DFT results

r2SCAN0 gives Ba2YInAg2S2Se4 (space group C2/m) (+1.5% strain along the [100] axis, no transverse cell relaxation) a calculated bandgap energy of 2.3 eV.